Computed values

amorphous TiO2 with 4.1 OH per 100 Å² of surface, reaction C6H11O* + H2 → C6H12O + H* at a full inhibitor layer of 3-hexyne (bound by hexyne + H* → C6H11*; 2.7 per nm²), 1.46 nm² supercell
functional: r2SCAN+rVV10
remark: one patch of a glass that a learned potential made
length of the new H-Ti bond in the product: 1.71 Å